orthorhombic Y₃Au₄Si₄ (space group Immm, no. 71), silver-for-gold substitution (3-fold site), 12.5% Ag
functional: HISS
density of states within about 0.4 eV of the Fermi energy: 0.273 states/eV per atom